When Rh3InGaS2 in R-3m is calculated with r²SCAN (remark: doubtful: the cell and its end members may not have kept one structure), the energy of mixing from Rh3In2S2 and Rh3Ga2S2 in the R-3m structure is 3.850 meV/atom.